Computed values

atomic N adsorbed on amorphous InGaZnO4 with 6.9 OH per nm², coverage 0.86 per nm² by r2SCAN+rVV10 (remark: one small patch, and a learned potential made the glass; the surface is metastable, as it has a lower form; a bond of the surface opens) => minimum N-Ga distance between adsorbate N and surface Ga 1.98 Å, minimum N-Zn distance between adsorbate N and surface Zn 1.91 Å, minimum N-O distance between adsorbate N and surface O 1.36 Å
NH3 adsorbed on GaN(0001), with three Cl for every four top Ga atoms, coverage 0.95 per nm², intact by r2SCAN+rVV10 (remark: distant slab atoms move, so it may depend on the cell's size; the slab has an unscreened polarization field; at best metastable, as a reacted form is lower in r2SCAN+rVV10) => minimum N-Ga distance between adsorbate N and surface Ga 1.98 Å, shortest H-bond distance r(H···Cl), adsorbate N-H donor 2.22 Å, largest change in nitrogen-hydrogen bond length on adsorption 0.008 Å